{"formula": "TiRuNiAl", "sg": "P4mm", "case": "(110) surface, 6.4 Å film", "xc": "PBEsol", "average nearest-neighbor distance [Å]": 2.491, "slab thickness between the outermost nuclei [Å]": 4.401, "closest atom–atom distance [Å]": 2.391}
{"formula": "(10-10) AlRhTh surface", "sg": "P-62m", "case": "18.4 Å thick", "xc": "r2SCAN", "average nearest-neighbor distance [Å]": 2.752, "slab thickness between the outermost nuclei [Å]": 17.24, "closest atom–atom distance [Å]": 2.575}
{"formula": "ClCuTe2", "sg": "P2_1/c", "case": "2D sheet, layer count 2", "xc": "PBE+D3(BJ)", "average nearest-neighbor distance [Å]": 2.433, "vertical distance between the top and bottom atoms [Å]": 8.188, "mean interlayer spacing ⟨d⟩ [Å]": 5.300}
{"formula": "(10-10) wurtzite indium arsenide surface", "case": "11.2 Å thick", "xc": "PBEsol", "average nearest-neighbor distance [Å]": 2.605, "slab thickness between the outermost nuclei [Å]": 9.291, "closest atom–atom distance [Å]": 2.551}
{"formula": "lanthanum hexaboride (LaB6)", "sg": "Pm-3m", "case": "(111) surface plane, 9.5 Å thick", "xc": "PBEsol", "average nearest-neighbor distance [Å]": 1.829, "slab thickness between the outermost nuclei [Å]": 7.875, "closest atom–atom distance [Å]": 1.615}
{"formula": "MoS4Sn", "sg": "Pmmn", "case": "2D sheet, layer count 2", "xc": "PBE+D3(BJ)", "average nearest-neighbor distance [Å]": 2.447, "vertical distance between the top and bottom atoms [Å]": 8.937, "mean interlayer spacing ⟨d⟩ [Å]": 5.815}
{"formula": "(100) Al2GaP3 surface", "sg": "I-4m2", "case": "5.8 Å thick", "xc": "PBE", "average nearest-neighbor distance [Å]": 2.356, "slab thickness between the outermost nuclei [Å]": 4.313, "closest atom–atom distance [Å]": 2.332}
{"formula": "(110) GeSiW surface", "sg": "I4mm", "case": "11.6 Å thick", "xc": "PBE", "average nearest-neighbor distance [Å]": 2.565, "slab thickness between the outermost nuclei [Å]": 9.727, "closest atom–atom distance [Å]": 2.497}